CaPo [No. 194], temperature: 300, mass of: Ca, mass: 87.6
functional: Boltzmann equation in r2SCAN+rVV10, with Ca's mass set to 87.6
orientation-averaged phonon thermal conductivity at 300 K from the Boltzmann transport equation using r²SCAN and a modified mass for one element: 3.19 W/mK
largest eigenvalue of κ$_{lat}$ (r2SCAN, phonon BTE, T = 300 K, one element's mass altered): 3.61 W/mK
r2SCAN BTE phonon thermal conductivity κ$_{ph}$ in the direction of poorest heat conduction at 300 K, with one element assigned a different mass: 2.97 W/mK
lattice thermal conductivity anisotropy κ$_{max}$/κ$_{min}$ at 300 K with one element's mass changed (BTE, r2SCAN): 1.22
isotopically pure average lattice thermal conductivity at 300 K (r2SCAN, BTE, one element's mass changed): 3.20 W/mK
mean phonon Γ/ω at 300 K (r2SCAN BTE, atomic mass of one species altered): 1.34 %

ScRuNOF6 [Imm2]
functional: optB86b-vdW
total magnetic moment per atom: 0.00 μ_B/atom

BeGeN$_2$ [No. 122], temperature: 300
functional: hybrid DFT (HSE06)
lattice part of the thermal conductivity parallel to c at 300 K (Boltzmann transport theory, HSE06 hybrid DFT): 91.68 W/mK

Mg$_6$AuAl$_3$ [No. 186]
functional: DFT (PBEsol)
theoretical density: 3.45 g cm⁻³
decomposition energy ΔE$_d$ (compound minus competing phases): 79 meV/atom
total density of states (TDOS) at E$_F$: 0.36 per eV per atom

Fe$_2$OsAl$_2$Si$_3$ [No. 2]
functional: DFT (r2SCAN)
total magnetic moment per atom: 0.00 μ_B/atom

LiSc$_2$Ni$_2$CuSn$_2$ [No. 160]
functional: DFT (r2SCAN)
compression modulus: 110 GPa

cubic spinel Zn$_2$GeO$_4$
functional: a fit to the RPA's screening (on r2SCAN's bands)
range-separation parameter: 1.48 Å⁻¹

rutile ZnF$_2$ [No. 136], temperature: 300
functional: Boltzmann equation in r2SCAN
average lattice thermal conductivity at 300 K from the Boltzmann transport equation with r2SCAN: 7.76 W/mK
smallest eigenvalue of the κ$_L$ tensor at 300 K (r2SCAN-BTE): 6.99 W/mK
lattice thermal conductivity anisotropy ratio κ$_{max}$/κ$_{min}$ at 300 K (BTE, r2SCAN): 1.33
average frequency-normalised phonon linewidth at 300 K (Boltzmann transport, r2SCAN): 3.24 %
ratio of coherence conductivity κ$_c$ to total lattice thermal conductivity κ$_L$ at 300 K (BTE with the r2SCAN functional): 4.94 %

NaReO4 [I41/a]
functional: r2SCANh
total magnetic moment per atom: 0.00 μ_B/atom

KSe$_3$ [No. 5]
functional: r2SCAN+rVV10
theoretical density: 3.77 g cm⁻³
decomposition energy ΔE$_d$ (compound minus competing phases): 67 meV/atom
E$_{coh}$ per atom: 2.80 eV atom⁻¹

Sc4Co2Cd2In3 [P2/m], (10-1) surface
functional: DFT (r2SCAN)
surface energy γ: 1.07 J/m^2

Nb$_3$As$_2$Te$_2$ [No. 164]
functional: r2SCAN with the coupling to phonons
electronic heat capacity coefficient γ$_{el}$ (r2SCAN functional): 15.06 mJ/(mol K²)